Computed values

r2SCAN+U and HSE06 predicts that Sr3CaCoO6 [R-3c] has an ε_s of 13.5.
r2SCAN+U and HSE06 gives Mg2MnVO6 [P1] an ε_s of 21.0.